Calculations on Ca2O4S2TiZr (space group I4mm, no. 107) with DFT-PBE yield a computed smallest direct gap of 2.364 eV. With DFT-HSE06, we obtain for As5In6P (space group Cm, no. 8) a computed smallest direct gap of 0.499 eV.